CoCp(CO)2 adsorbed on Co/Si-terminated CoSi(100) precovered with 5.1 CH3 per nm², simulation cell of 1.56 nm² in the surface plane by RPBE//rev-vdW-DF2 (remark: the same calculation in rev-vdW-DF2 missed its lab check on clean surfaces) => adsorption energy E_ads (negative = bound) 0.24 eV, change in adsorbate binding energy from the clean surface (positive = weakened, negative = strengthened) 1.03 eV
subsurface F interstitial at the Si-terminated PtSi(011) surface, axes b < a < c, F adlayer of 5.1 atoms/nm² (4 per cell), minimum-energy site at depth 2.37–4.73 Å for the most weakly bound atom, with the rest left on the surface by rev-vdW-DF2 (remark: this method missed its lab check on pure metals) => energy relative to the adsorbed state F* 3.92 eV
amorphous In-Zn-O with In:Zn = 5:1, In atom (bonded to 5 O and 1 H; to 6 O without the defect; 2.00 Å from the defect) at an O vacancy with one H 2.8 Å away (charge -1; as H on metal; the missing O was bonded to 2 In and 1 Zn; the metals nearest to the vacant site are In at 1.8 Å, Zn at 1.9 Å, In at 2.5 Å, Zn at 2.7 Å and In at 3.6 Å) by LAK on r²SCAN geometries (remark: such values missed their lab check, which had only other elements; a learned potential made the glass; it may ionize in a larger cell; metals trap two of the electrons, and in HSE06 such forms are almost never as stable as charge +1; the sign means little, as η is near 1) => ¹¹⁵In C_Q -94 MHz
the first intermediate in the aqueous cleavage of the Si-N bond of SiF3-NHBH2 (a cluster model of SiBN) by HF2⁻, 3 further explicit waters, etchant at 1 mol/L, associative path; at this point: adduct by B3LYP-D4/C-PCM => length of the Si–N bond to the leaving group 1.744 Å
Zn4SeS3 (P-43m), W on Zn's site, an ordered alloy by DD-RSH-CAM (remark: spin-orbit coupling matters here, and is left out; less sure for a partly filled d or f shell) => charge-state transition level (+/2+) referenced to the VBM 1.72 eV, charge-state transition level (+/2+) under the CBM 1.99 eV, charge-state transition level (0/+) referenced to the VBM 2.42 eV, charge-state transition level (0/+) under the CBM 1.29 eV, charge-state transition level (−/0) referenced to the VBM 3.38 eV, charge-state transition level (−/0) under the CBM 0.32 eV
polar o-ZrO2 co-doped on the cation sublattice with Zn (6.25%) and W (6.25%), fully relaxed, one Zr28Zn2W2O64 special quasirandom structure (SQS), single-domain, x_1 along the long axis and x_3 along P, with P referenced to fluorite by r2SCAN (remark: not checked against measurements) => piezoelectric charge constant d33 -2.4 pm/V, piezoelectric charge constant d31 -11.1 pm/V, piezoelectric charge constant d32 -3.3 pm/V, piezoelectric charge constant d15 -6.9 pm/V, piezoelectric charge constant d24 9.3 pm/V, effective d33,f of a film clamped by its substrate, along c -5.58 pm/V
thermal ALD of NiAl on Al-terminated NiAl(100) from Ni(dmap)2, then AlCl3, then H2, doses: 10 Pa for 2 s then 100 Pa for 10 s then 100 Pa for 10 s, with 5 s purges, dmap: 1-dimethylamino-2-propoxide by a mean-field microkinetic model on rev-vdW-DF2 (worse than guessing on published processes) (remark: this model missed its lab check; growth from the precursor alone may be false; the precursor already loosens a ligand as it lands; the model has no sink for the precursor's carbon, so any that stays limits growth; saturation is unsure, as dense layers rebuild the surface; by-products leave only because the model's crowding weakens their binding; unlimited, CVD-like growth from an endless supply of gas, off the film's composition; not yet steady) => net Al gain per ALD cycle at a substrate temperature of 300 °C 0.65 atoms/nm², net Ni gain per ALD cycle at a substrate temperature of 300 °C 89000 atoms/nm², net Al gain per ALD cycle at a substrate temperature of 400 °C 1.2 atoms/nm², net Ni gain per ALD cycle at a substrate temperature of 400 °C 83000 atoms/nm²
aqueous oxidation of the Si-H bond of an edge Si(OH)-H group on an H-capped ten-atom silicon cage modelling the Si(100) face, by H2O2 with NH3, 3 extra explicit H2O, preassociated etchant at 1 mol/L, multistep oxidation by r²SCAN-D4/SMD//B3LYP-D4 (remark: this method missed its lab check; the change with temperature is unreliable) => per-bond log10 TST rate (rate in s⁻¹) for 1 M preassociated etchant at T = 80 °C 5.5
reaction Ta(CH3)3Cl2(g) + 35/4 SiH2Cl2(g) → TaSi2(s) + 15/4 SiCl4(g) + 3 SiH3CH3(g) + 2 H2(g) + 9/2 HCl(g) by ωB97M-V with measured sublimation enthalpies and rev-vdW-DF2's formation energy of the solid (remark: this method missed its lab check) => ΔHr at 298 K -0.33 eV
adsorbed CH3C(C)NC(CH2)NC(CH2)CH2 splitting into adsorbed CH3C(C)NCCH2 and CH2C(CH2)N on the η2-CuAl(001) slab (Al/Cu-terminated, axes b < c < a) by harmonic transition-state theory on optB88-vdW//rev-vdW-DF2 (remark: the same calculation in rev-vdW-DF2 missed its lab check on barriers) => log₁₀ of the forward rate constant kf (s⁻¹) at 200 °C 2.3, log₁₀ of the forward rate constant kf (s⁻¹) at 300 °C 4.4, log₁₀ of the forward rate constant kf (s⁻¹) at 400 °C 5.8, log₁₀(k_−1/s⁻¹), reverse step, per site with θ = 1 for each reacting adsorbate, T = 300 °C -2.5
gaseous AlH2(CF3), name: dihydrido(trifluoromethyl)aluminium by binary-encounter-Bethe (BEB) theory on Hartree-Fock orbitals with an ωB97M-V threshold (remark: not checked against measurements) => ionization rate constant Kiz for Maxwellian electrons at Te = 2 eV 7.3e-17 m³/s, ionization rate constant Kiz for Maxwellian electrons at Te = 3 eV 7.8e-16 m³/s, ionization rate constant Kiz for Maxwellian electrons at Te = 5 eV 6.4e-15 m³/s, ionization rate constant Kiz for Maxwellian electrons at Te = 10 eV 4e-14 m³/s
polar orthorhombic (Pca21) HfO2 with Gd on 6.25% of the cation sites and compensating vacancies on 1.56% of the O sites, clamped to the polar phase's (001) plane at -1% biaxial strain, in its own lowest orientation, one quasi-random Hf30Gd2O63 cell by r2SCAN (remark: not checked against measurements) => smallest pseudocubic lattice constant 4.999 Å, intermediate pseudocubic lattice constant 5.125 Å, largest of the three pseudocubic cell lengths 5.214 Å